Compound, System, Functional, Remark, Length of the shortest adsorbate-to-surface O-Ta bond [Å]
"RuO4 adsorbed on bare cubic TaN(100), distorted", "coverage 0.65 per nm², intact", rev-vdW-DF2, "partly dissociated, with a bond stretched by over 18%; the thin slab distorts; the surface is metastable, as it has a lower form; a bond of the surface opens", 1.82